According to LDA, perovskite-phase PbTiO<sub>3</sub> (single-domain (110) thin film, 0% in-plane biaxial strain, P1 structure, pseudocubic notation with a ≤ b, 0 K, strain held fixed) (remark: the same calculation in r2SCAN+rVV10 missed its lab check; the cell is polar, so this may be a frozen ferroelectric's response) has a mean static permittivity of 262, a static permittivity normal to the film of 135, a static permittivity along a of 208, a static permittivity along b of 65.7 and a static permittivity along c of 510.